DFT results

| compound | case | theory | remark | thermochemical onset at 0 K [eV] |
|---|---|---|---|---|
| NH2⁺ + ZnF + 2e⁻ fragmentation channel of gas-phase ZnF(NH2) under electron impact | - | ωB97M-V//ωB97X-D3(BJ) | not checked against measurements | 14.63 |
| dissociative electron attachment to gas-phase BCl(NH3) yielding Cl⁻ and B(NH3) | - | B2GP-PLYP-D3(BJ)//ωB97X-D3(BJ) | not checked against measurements | 1.33 |
| gas-phase dissociative ionization e⁻ + Si(OMe)(OEt) → Si(OEt)⁺ + OCH3 + 2 e⁻ | - | r2SCAN-D4//ωB97X-D3(BJ) | not checked against measurements | 10.75 |
| appearance of I⁺ from gaseous SiHFI2 under electron impact (co-products: SiHFI + 2 e⁻) | - | r2SCAN-D4//ωB97X-D3(BJ) | not checked against measurements | 13.45 |
| the gas-phase dissociative ionization e⁻ + Ir(iPr-amd) → Ir⁺ + iPr-amd + 2 e⁻ | iPr-amd: N,N'-diisopropylacetamidinato | ωB97M-V//ωB97X-D3(BJ) | not checked against measurements; a ground state's spin is unsure | 11.96 |
| O-atom loss on electron ionization of gaseous MoOCl2 (products: MoCl2⁺ + O + 2 e⁻) | - | CCSD(T)//ωB97X-D3(BJ) | not checked against measurements; some of this molecule's thresholds have a large triples correction | 15.41 |
| gas-phase ion-pair formation e⁻ + GeH(OMe) → Ge(OMe)⁺ + H⁻ + e⁻ | - | CCSD(T)//ωB97X-D3(BJ) | not checked against measurements | 8.67 |
| dissociative electron attachment to gas-phase TaFCl4 yielding Cl⁻ and TaFCl3 | - | ωB97M-V//ωB97X-D3(BJ) | not checked against measurements | 0.16 |
| gas-phase dissociative ionization e⁻ + TeMe(vinyl) → Te(vinyl)⁺ + CH3 + 2 e⁻ | - | r2SCAN-D4//ωB97X-D3(BJ) | not checked against measurements | 10.22 |
| the gas-phase dissociative ionization e⁻ + Au(CNMe) → Au⁺ + CNMe + 2 e⁻ | CNMe: methyl isocyanide | r2SCAN-D4//ωB97X-D3(BJ) | not checked against measurements | 10.95 |
| gas-phase dissociative ionization e⁻ + CoCl2(NMe3) → CoCl2 + NMe3⁺ + 2 e⁻ | - | r2SCAN-D4//ωB97X-D3(BJ) | not checked against measurements | 8.79 |
| F-atom loss on electron ionization of gaseous RuO2F (products: RuO2⁺ + F + 2 e⁻) | - | B2GP-PLYP-D3(BJ)//ωB97X-D3(BJ) | not checked against measurements | 14.25 |
| the gas-phase dissociative ionization e⁻ + TiCpBr2 → TiCpBr + Br⁺ + 2 e⁻ | - | B2GP-PLYP-D3(BJ)//ωB97X-D3(BJ) | not checked against measurements | 15.52 |
| gas-phase dissociative electron attachment e⁻ + AlMe(O2CH) → AlMe + O2CH⁻ | - | r2SCAN-D4//ωB97X-D3(BJ) | not checked against measurements | 1.04 |
| electron-impact ion-pair formation from gas-phase HfCl3 giving HfCl2⁺ and Cl⁻ | - | PBE0-D3(BJ)//ωB97X-D3(BJ) | not checked against measurements | 9.12 |
| the gas-phase dissociative electron attachment e⁻ + AsMe2(NHMe) → AsMe2 + NHMe⁻ | - | PBE0-D3(BJ)//ωB97X-D3(BJ) | not checked against measurements | 2.28 |
| electron-impact ion-pair formation from gas-phase Si(CF3)Cl2 yielding SiCl2⁺ and CF3⁻ | - | CCSD(T)//ωB97X-D3(BJ) | not checked against measurements | 9.55 |
| electron-impact polar dissociation of GeO gas to O⁻ + Ge⁺ | - | ωB97M-V//ωB97X-D3(BJ) | not checked against measurements; unsure, as CCSD(T) disagrees | 12.81 |
| Cl-loss channel forming Ta(OH)⁻ in DEA to gaseous TaCl(OH) | - | r2SCAN-D4//ωB97X-D3(BJ) | not checked against measurements; a ground state's spin is unsure | 4.86 |
| gas-phase dissociative electron attachment e⁻ + SnHEt3 → SnHEt2⁻ + C2H5 | - | ωB97M-V//ωB97X-D3(BJ) | not checked against measurements | 1.09 |
| the gas-phase dissociative ionization e⁻ + GaMe3(NHMe2) → GaMe3⁺ + HNMe2 + 2 e⁻ | - | B2GP-PLYP-D3(BJ)//ωB97X-D3(BJ) | not checked against measurements | 9.43 |
| formation of the MnO3⁺/Cl⁻ ion pair (cation rearranged) in electron collisions with free MnO3Cl molecules | - | PBE0-D3(BJ)//ωB97X-D3(BJ) | not checked against measurements; the double hybrid and the other functionals disagree | 8.95 |
| gas-phase dissociative ionization e⁻ + InMe(NMe3) → InMe + NMe3⁺ + 2 e⁻ | - | ωB97M-V//ωB97X-D3(BJ) | not checked against measurements | 8.19 |
| gas-phase dissociative ionization e⁻ + MoCpMe → MoCp⁺ + CH3 + 2 e⁻ | - | ωB97M-V//ωB97X-D3(BJ) | not checked against measurements | 8.78 |
| gas-phase ion-pair formation e⁻ + SiMe2Cl2 → SiMeCl2⁺ + CH3⁻ + e⁻ | - | B2GP-PLYP-D3(BJ)//ωB97X-D3(BJ) | not checked against measurements | 11.17 |
| O-loss channel forming IrOF⁻ in DEA to gaseous IrO2F | - | r2SCAN-D4//ωB97X-D3(BJ) | not checked against measurements | 2.35 |
| gas-phase dissociative electron attachment e⁻ + SiMe2(OMe) → SiMe2⁻ + OCH3 | - | PBE0-D3(BJ)//ωB97X-D3(BJ) | not checked against measurements | 3.19 |
| ion-pair production in the gas phase (e + NiCl2(AsH3) → AsH3⁺ + NiCl2⁻ + e) | - | ωB97M-V//ωB97X-D3(BJ) | not checked against measurements | 7.37 |
| gas-phase dissociative electron attachment e⁻ + InMe2(CF3) → InMe(CF3)⁻ + CH3 | - | CCSD(T)//ωB97X-D3(BJ) | not checked against measurements | 0.57 |
| the gas-phase dissociative electron attachment e⁻ + Ga(NCO) → Ga + NCO⁻ | - | CCSD(T)//ωB97X-D3(BJ) | not checked against measurements | 1.07 |
| gas-phase dissociative ionization e⁻ + InCl(NMe2)2 → In(NMe2)2 + Cl⁺ + 2 e⁻ | - | r2SCAN-D4//ωB97X-D3(BJ) | not checked against measurements | 16.85 |
| electron-impact polar dissociation of FeO gas to O⁻ + Fe⁺ | - | r2SCAN-D4//ωB97X-D3(BJ) | not checked against measurements; the double hybrid and the other functionals disagree; a ground state's spin is unsure | 11.19 |